Calculated properties

DD-PBE0 predicts that interstitial O in amorphous InGaZnO4 of low density (4.75 g/cm³) (at a site where it rests at charge 0 as a peroxide ion, with O bonded to Ga at 1.90 Å, In at 2.28 Å, and O bonded to Zn at 2.15 Å, In at 2.25 Å, In at 2.26 Å) (remark: a learned potential made the glass; not checked against measurements, and a related check on crystals missed; one site in one model; includes a lasting rearrangement of the glass) has a (0/2-) defect level below the bottom of the conduction band of 1.71 eV and a (0/2-) defect level above the top of the valence band of 2.43 eV. r2SCAN+rVV10 gives the band of the C-C stretch of CH bonded to two C and Hf (the higher in wavenumber of 2 such; 2 modes per cell) at the reacting site after the step O-H* + O-Hf(C5H5)(NMe2)2* → (O)2Hf(C5H5)(NMe2)* + HNMe2 (earlier: HfCp(NMe2)3 binds at O-H and loses NMe2 as HNMe2) on a-SiO₂ (4.1 OH/nm²) (A_cell = 1.5 nm²) (remark: not checked against measurements; one small patch, and a learned potential made the glass; the product may have lower forms) an integrated IR absorption intensity per cell, polarised along the surface normal of 0.0 km/mol.